Computed values

## Ni2In-type Mg2Sn in P63/mmc
PBEsol results
remark: doubtful
electronic DOS in a window of about ±0.2 eV centered on the Fermi energy: 0.351 states/eV per atom
Drude plasma frequency for light polarized in the basal plane: 5.829 eV

## CdO$_{2}$STi in P4/mmm
LDA results
calculated bandgap: 0.00 eV

## C$_{3}$Hf$_{2}$Mo$_{2}$ in R3m, (11$\bar{2}$0) in-plane biaxial strain of +1%
PET-MAD-S 1.6 (machine-learned potential) results
average volume per atom: 12.7 Å3/atom

## rhenium ditelluride (ReTe$_{2}$) in P$\bar{3}$m1
PBE results
remark: doubtful: it includes the strain energy of another functional's geometry
energy relative to the R3m phase: 91.16 meV/atom